Simulation summary

Ge2Ga2Te5 (P-3m1), on the lattice of Ge2Sb2Te5 | DFT (r2SCAN) | D(EF): 0.366 states/eV per atom
InGa3P4 (R3m), -2.4% uniaxial strain along [1-100] | DFT (LDA) | mean atomic volume: 21 Å3/atom
alpha-FeSi₂, +1.5% uniaxial strain along [100] | rVV10 | DOS near EF (about ±0.2 eV): 0.418 states/eV per atom | average Fermi velocity: 2.178 10⁵ m/s | ΔE vs. the undeformed cell: 2.233 meV atom⁻¹ | stress along the uniaxial loading direction (positive for tension): 3.879 GPa
HfSiO₄ (P3̄m1), on the lattice of GeSiO4 | DFT (PBE) | harmonic mean of the directional hole effective masses: 1.358 m₀
HgCd₂MgSe₄ (Pmm2), -1.5% uniaxial strain along [010] | DFT (PBE) | ΔE vs. the undeformed cell: 0.954 meV atom⁻¹ | stress along the uniaxial loading direction (positive for tension): -0.645 GPa
SnCl₄ (P2/c), +0.8% biaxial strain in the (001) plane | SevenNet-l3i5+D3(BJ) (machine-learned potential) | mean atomic volume: 28 Å3/atom
Pt₂GeSi (Pmc2₁) | LAK | DOS near EF (about ±0.4 eV): 0.223 states/eV per atom
Al₄AuMn (I422), +0.75% uniaxial strain along [001] | DFT (PBE) (remark: doubtful) | ΔE vs. the undeformed cell: 0.426 meV atom⁻¹
Ge₂ZrSiO₆ (Amm2) | DFT (PBE) | electron effective mass: 0.49 m₀
InNa3S2 (Pmmm) | DFT (LDA) | lowest Γ-point phonon frequency excluding acoustic modes (imaginary reported as negative): -141.1 cm^-1
Co₄Ru₂MoW (Amm2) | PET-OMat-S (machine-learned potential) | lowest Γ-point phonon frequency excluding acoustic modes (imaginary reported as negative): 112.1 cm^-1
AlGaIn₂As₄ (R3m) | DFT (LDA) | mean atomic volume: 25 Å3/atom